Crystal	Symmetry	Method	Calculated band gap [eV]
Rb3AsO4	Pnma, orthorhombic	r2SCAN+rVV10	4.15
GaAsO4	I-4, tetragonal	DFT-HSE06	5.73
SrCaPb2S4	P21/m	DFT-r2SCAN	1.53
Pb3Sb2Te2S4	R-3m, rhombohedral	DFT-HSE06	0.61